DFT results

Formula, Case, Method, Remark, Result
amorphous phase of In-Ga-Zn-O with 1:3:6 cation stoichiometry, "Zn atom (bonded to 5 O; 3.68 Å from the defect) at an O vacancy holding one H (charge +1; as H on metal; the missing O was bonded to 1 Ga and 2 Zn; nearest metals Zn at 1.8 Å, Ga at 1.8 Å, Ga at 2.8 Å, Zn at 2.9 Å and Zn at 3.4 Å)", r2SCAN, such values missed their lab check; a learned potential made the glass, quadrupole coupling C_Q of ⁶⁷Zn 17.7 MHz; field-gradient asymmetry η 0.76
dicobalt hexacarbonyl tert-butylacetylene adsorbed on amorphous Al2O3 with 7.2 F per nm², "adsorbed as the whole molecule, 0.45 per square nanometre", RPBE-D3//r²SCAN+rVV10, "not checked against measurements; one small patch, and a learned potential made the glass; the surface is metastable, as it has a lower form", adsorption energy (negative if bound) -1.04 eV